DFT results

| Crystal | Space group | System | Functional | E_vac − E_VBM [eV] |
|---|---|---|---|---|
| Al₂InN₃ | Cmc2₁ | (010)-oriented surface | DFT-r2SCAN | 5.54 |
| HgAgAsS₃ | Cc | (010)-oriented surface | r²SCAN+rVV10 | 5.79 |
| Ga₃Na₃Te₂O₁₂ garnet | - | (110)-oriented surface | DFT-r2SCAN | 4.41 |
| monoclinic lead(II) selenate | - | (011)-oriented surface | DFT-r2SCAN | 7.77 |